| crystal | case | method | remark | log10 of the net rate per site in s⁻¹, ignoring competing reactions (150 °C) | log10 of the net rate per site in s⁻¹, ignoring competing reactions (250 °C) | log10 of the net rate per site in s⁻¹, ignoring competing reactions (350 °C) |
|---|---|---|---|---|---|---|
| amorphous SiO2 with 4.1 OH per 100 Å² of surface | reaction O-H* + Hf(NMe2)4 → O-Hf(NMe2)3* + HNMe2 (Hf(NMe2)4 = tetrakis(dimethylamido)hafnium) at a full inhibitor layer of butanoic acid (bound by nPrCOOH + OH* → C4H7O2* + H2O; 3.4 per nm²), less one molecule per cell,, lateral cell area 1.45 nm², under 10 Pa of gas | transition-state theory on ωB97M-V//r²SCAN+rVV10 | not checked against measurements; from a constrained structure, not a true saddle; one patch of a glass that a learned potential made; the slab has a lower form; the true top may be higher; with estimated vibrations | 4.1 | 3.1 | 1.8 |